Within evGW0@r2SCAN, orthorhombic Ca2Ga2O5 (space group Ima2) (+2% biaxial strain in the (001) plane) is found to have a computed minimum vertical band gap of 4.043 eV.
Within r²SCAN, Cd2HgS2Se (space group Imm2) is found to have a computed minimum vertical band gap of 0.659 eV.
Within r²SCAN, CaNiF6 (space group R-3) (+3.6% biaxial strain in the (11-20) plane, other dimensions held) is found to have a computed minimum vertical band gap of 2.200 eV.
rhombohedral UCdO4 (space group R-3m) (+4.5% biaxial strain in the (0001) plane) was studied in DD-RSH-CAM, where its computed minimum vertical band gap equals 4.725 eV.
rhombohedral La2PbI2 (space group R-3m) (+1% biaxial strain in the (001) plane) was studied in evGW0@r2SCAN, where its computed minimum vertical band gap equals 1.121 eV and its 50th-percentile optical transition energy equals 2.886 eV.
Within HSE06, orthorhombic carbon ditelluride (space group Pbcn) (at 2 GPa) is found to have a computed minimum vertical band gap of 0.784 eV.
tetragonal SrCu2O2 (space group I41/amd) was studied in evGW@r2SCAN, where its computed minimum vertical band gap equals 3.272 eV. In the lab, it shows an optical gap of 3.3 eV (tetragonal, direct, approximate).
monoclinic Cd5BeS3Te3 (space group Cm) (-1.2% biaxial strain in the (001) plane) was studied in TASK, where its computed minimum vertical band gap equals 2.047 eV.